DFT results

Formula & Space group & Functional & Result \\
\hline
Rh2Au2Zn3 & I4/mmm & DFT-r2SCAN & density ρ 12.98 g/cc; E_hull (compound itself excluded from the hull) 18 meV per atom; cohesive energy E_c 3.49 eV per atom; N(E_F) 0.28 per eV per atom \\
Ti4V2Au5C5 & P63/mmc & DFT-r2SCAN & bulk modulus 196 GPa \\
Sr11PdTa8O32 & P2, #3 & DFT-HSE06 & mean atomic volume 15.1 Å^3/atom \\
Mg6TiO8 & P4332, #212 & DFT-HSE06 & enthalpy of formation -2.85 eV per atom \\